DFT results

Calculations on C6H8O4 [P-1] with r²SCAN+rVV10 yield an elastic shear modulus of 7.9 GPa, a modulus of elasticity of 20.3 GPa, a Poisson's ratio ν of 0.28, a density ρ of 1.55 g/cm^3, a K of 14.2 GPa and a Ranganathan–Ostoja-Starzewski anisotropy index of 2.5.
With r²SCAN+rVV10, we obtain for the strontium aluminum phosphide Sr3Al2P4 [Pnnm] an elastic shear modulus of 35.3 GPa, a modulus of elasticity of 86.9 GPa, a Poisson's ratio ν of 0.23, a density ρ of 3.25 g/cm^3, a K of 50.5 GPa and a Ranganathan–Ostoja-Starzewski anisotropy index of 0.92.
Calculations on intermetallic DyNiIn2 [Cmcm] with r2SCAN meta-GGA yield an elastic shear modulus of 46.0 GPa, a modulus of elasticity of 118 GPa, a Poisson's ratio ν of 0.28, a density ρ of 9.16 g/cm^3, a K of 90.3 GPa and a Ranganathan–Ostoja-Starzewski anisotropy index of 0.94.
With r²SCAN+U, we obtain for CaTi2O4 [Cmcm] an elastic shear modulus of 97.7 GPa, a modulus of elasticity of 247 GPa, a Poisson's ratio ν of 0.27, a density ρ of 4.28 g/cm^3, a K of 176 GPa and a Ranganathan–Ostoja-Starzewski anisotropy index of 0.24.
Calculations on intermetallic Pt6AlSn [P4/mmm] with r2SCAN meta-GGA yield an elastic shear modulus of 81.0 GPa, a modulus of elasticity of 218 GPa, a Poisson's ratio ν of 0.34, a density ρ of 17.6 g/cm^3, a K of 233 GPa and a Ranganathan–Ostoja-Starzewski anisotropy index of 0.10.
Calculations on CsW3Br3Cl4 [P-31c] with r²SCAN+U+rVV10 yield an elastic shear modulus of 6.7 GPa, a modulus of elasticity of 17.5 GPa, a Poisson's ratio ν of 0.30, a density ρ of 5.51 g/cm^3, a K of 14.9 GPa and a Ranganathan–Ostoja-Starzewski anisotropy index of 1.7.
Calculations on the magnesium titanium sulfide MgTi4S8 [C2/m] with r2SCAN meta-GGA yield an elastic shear modulus of 37.1 GPa, a modulus of elasticity of 91.1 GPa, a Poisson's ratio ν of 0.23, a density ρ of 3.13 g/cm^3, a K of 52.2 GPa and a Ranganathan–Ostoja-Starzewski anisotropy index of 1.2.
Calculations on Pd3AgGa2 [P4/mmm] with r2SCAN meta-GGA yield an elastic shear modulus of 42.1 GPa, a modulus of elasticity of 115 GPa, a Poisson's ratio ν of 0.37, a density ρ of 10.5 g/cm^3, a K of 146 GPa and a Ranganathan–Ostoja-Starzewski anisotropy index of 1.1.
Calculations on ZnGeN2 [P21/c] with r2SCAN meta-GGA yield an elastic shear modulus of 80.6 GPa, a modulus of elasticity of 209 GPa, a Poisson's ratio ν of 0.29, a density ρ of 5.77 g/cm^3, a K of 167 GPa and a Ranganathan–Ostoja-Starzewski anisotropy index of 0.14.
With r2SCAN meta-GGA, we obtain for Ti8GeSi7 [P-1] an elastic shear modulus of 102 GPa, a modulus of elasticity of 250 GPa, a Poisson's ratio ν of 0.23, a density ρ of 4.55 g/cm^3, a K of 152 GPa and a Ranganathan–Ostoja-Starzewski anisotropy index of 0.35.
With r2SCAN meta-GGA, we obtain for intermetallic Zr2Ir3In2 [R-3m] an elastic shear modulus of 55.2 GPa, a modulus of elasticity of 149 GPa, a Poisson's ratio ν of 0.35, a density ρ of 12.3 g/cm^3, a K of 162 GPa and a Ranganathan–Ostoja-Starzewski anisotropy index of 0.55.
With r²SCAN+rVV10, we obtain for C18H30O24Zn3 [C2] an elastic shear modulus of 16.8 GPa, a modulus of elasticity of 44.3 GPa, a Poisson's ratio ν of 0.32, a density ρ of 2.09 g/cm^3, a K of 33.3 GPa and a Ranganathan–Ostoja-Starzewski anisotropy index of 2.6.
With r2SCAN meta-GGA, we obtain for intermetallic LaScAg2 [P4/mmm] an elastic shear modulus of 24.7 GPa, a modulus of elasticity of 66.1 GPa, a Poisson's ratio ν of 0.34, a density ρ of 7.12 g/cm^3, a K of 66.5 GPa and a Ranganathan–Ostoja-Starzewski anisotropy index of 0.61.
Calculations on C12H14N4O4Zn [C2/c] with r²SCAN+rVV10 yield an elastic shear modulus of 3.9 GPa, a modulus of elasticity of 10.8 GPa, a Poisson's ratio ν of 0.40, a density ρ of 1.67 g/cm^3, a K of 16.5 GPa and a Ranganathan–Ostoja-Starzewski anisotropy index of 1.2.
Calculations on the niobium aluminum boride Nb4AlB [P4/mcc] with r2SCAN meta-GGA yield an elastic shear modulus of 108 GPa, a modulus of elasticity of 273 GPa, a Poisson's ratio ν of 0.26, a density ρ of 7.29 g/cm^3, a K of 189 GPa and a Ranganathan–Ostoja-Starzewski anisotropy index of 0.38.
With r2SCAN meta-GGA, we obtain for intermetallic Y3Ni6Ga2 [Im-3m] an elastic shear modulus of 57.2 GPa, a modulus of elasticity of 147 GPa, a Poisson's ratio ν of 0.28, a density ρ of 7.27 g/cm^3, a K of 112 GPa and a Ranganathan–Ostoja-Starzewski anisotropy index of 0.32.
Calculations on the lanthanum scandium telluride LaSc3Te6 [P21/m] with r²SCAN+rVV10 yield an elastic shear modulus of 26.2 GPa, a modulus of elasticity of 67.8 GPa, a Poisson's ratio ν of 0.29, a density ρ of 5.76 g/cm^3, a K of 53.9 GPa and a Ranganathan–Ostoja-Starzewski anisotropy index of 0.22.
With r2SCAN meta-GGA, we obtain for intermetallic Nb2CoRh5 [Amm2] an elastic shear modulus of 123 GPa, a modulus of elasticity of 317 GPa, a Poisson's ratio ν of 0.29, a density ρ of 11.1 g/cm^3, a K of 255 GPa and a Ranganathan–Ostoja-Starzewski anisotropy index of 0.11.
Calculations on Y6RhO12 [R-3] with r2SCAN meta-GGA yield an elastic shear modulus of 67.7 GPa, a modulus of elasticity of 177 GPa, a Poisson's ratio ν of 0.31, a density ρ of 5.39 g/cm^3, a K of 153 GPa and a Ranganathan–Ostoja-Starzewski anisotropy index of 0.16.
With r2SCAN meta-GGA, we obtain for calcium bismuth tantalate [C2/m] an elastic shear modulus of 54.2 GPa, a modulus of elasticity of 134 GPa, a Poisson's ratio ν of 0.24, a density ρ of 8.34 g/cm^3, a K of 67.0 GPa and a Ranganathan–Ostoja-Starzewski anisotropy index of 5.7.
Calculations on intermetallic Nb2V5W4 [P-1] with r2SCAN meta-GGA yield an elastic shear modulus of 65.9 GPa, a modulus of elasticity of 180 GPa, a Poisson's ratio ν of 0.37, a density ρ of 11.8 g/cm^3, a K of 228 GPa and a Ranganathan–Ostoja-Starzewski anisotropy index of 0.48.
With r2SCAN meta-GGA, we obtain for the sodium copper selenide NaCuSe [P4/nmm] an elastic shear modulus of 23.3 GPa, a modulus of elasticity of 59.8 GPa, a Poisson's ratio ν of 0.28, a density ρ of 4.90 g/cm^3, a K of 46.0 GPa and a Ranganathan–Ostoja-Starzewski anisotropy index of 0.53.
With r2SCAN meta-GGA, we obtain for intermetallic MnCoPtAl [F-43m] an elastic shear modulus of 88.7 GPa, a modulus of elasticity of 230 GPa, a Poisson's ratio ν of 0.29, a density ρ of 10.5 g/cm^3, a K of 186 GPa and a Ranganathan–Ostoja-Starzewski anisotropy index of 1.1.
With r2SCAN meta-GGA, we obtain for intermetallic YV6Sn6 [P6/mmm] an elastic shear modulus of 88.3 GPa, a modulus of elasticity of 216 GPa, a Poisson's ratio ν of 0.22, a density ρ of 7.67 g/cm^3, a K of 129 GPa and a Ranganathan–Ostoja-Starzewski anisotropy index of 0.05.
With r²SCAN+rVV10, we obtain for C6H18Cl2N18NiO4 [P3] an elastic shear modulus of 7.5 GPa, a modulus of elasticity of 20.3 GPa, a Poisson's ratio ν of 0.36, a density ρ of 2.01 g/cm^3, a K of 23.8 GPa and a Ranganathan–Ostoja-Starzewski anisotropy index of 1.7.
Calculations on intermetallic Ti5Rh6In [P2/m] with r2SCAN meta-GGA yield an elastic shear modulus of 71.3 GPa, a modulus of elasticity of 191 GPa, a Poisson's ratio ν of 0.34, a density ρ of 8.95 g/cm^3, a K of 197 GPa and a Ranganathan–Ostoja-Starzewski anisotropy index of 0.36.
With r2SCAN meta-GGA, we obtain for WFe2Rh5 [I4/mmm] an elastic shear modulus of 129 GPa, a modulus of elasticity of 332 GPa, a Poisson's ratio ν of 0.28, a density ρ of 12.3 g/cm^3, a K of 255 GPa and a Ranganathan–Ostoja-Starzewski anisotropy index of 0.49.
With r2SCAN meta-GGA, we obtain for TaNb6Sn [Pm-3] an elastic shear modulus of 78.9 GPa, a modulus of elasticity of 206 GPa, a Poisson's ratio ν of 0.31, a density ρ of 9.62 g/cm^3, a K of 178 GPa and a Ranganathan–Ostoja-Starzewski anisotropy index of 0.01.
With r2SCAN meta-GGA, we obtain for intermetallic Y3Co2Ga4 [C2/m] an elastic shear modulus of 51.5 GPa, a modulus of elasticity of 128 GPa, a Poisson's ratio ν of 0.24, a density ρ of 6.28 g/cm^3, a K of 82.4 GPa and a Ranganathan–Ostoja-Starzewski anisotropy index of 0.50.
With r2SCAN meta-GGA, we obtain for the chromium manganese phosphide Cr3Mn3P2 [C2] an elastic shear modulus of 63.0 GPa, a modulus of elasticity of 147 GPa, a Poisson's ratio ν of 0.17, a density ρ of 5.98 g/cm^3, a K of 72.1 GPa and a Ranganathan–Ostoja-Starzewski anisotropy index of 0.39.
With r²SCAN+rVV10, we obtain for C14H14Cl2N4Zn [P21] an elastic shear modulus of 7.3 GPa, a modulus of elasticity of 18.6 GPa, a Poisson's ratio ν of 0.28, a density ρ of 1.72 g/cm^3, a K of 13.4 GPa and a Ranganathan–Ostoja-Starzewski anisotropy index of 2.1.
Calculations on the neodymium nickel phosphide NdNi2P2 [I4/mmm] with r2SCAN meta-GGA yield an elastic shear modulus of 87.4 GPa, a modulus of elasticity of 217 GPa, a Poisson's ratio ν of 0.24, a density ρ of 7.28 g/cm^3, a K of 138 GPa and a Ranganathan–Ostoja-Starzewski anisotropy index of 0.37.